Calculated properties

O_i in low-density a-InGaZnO4 (ρ = 5.24 g/cm³) (at a site where it rests at charge 0 as a peroxide ion, with O bonded to Ga at 1.94 Å, Ga at 1.97 Å, and O bonded to Zn at 1.97 Å, In at 2.34 Å, Fermi level at the conduction band minimum, against ½O2) was studied in DD-PBE0 (remark: a learned potential made the glass; not checked against measurements, and a related check on crystals missed; one site in one model), where its ΔE_f (charge 0) equals 0.96 eV.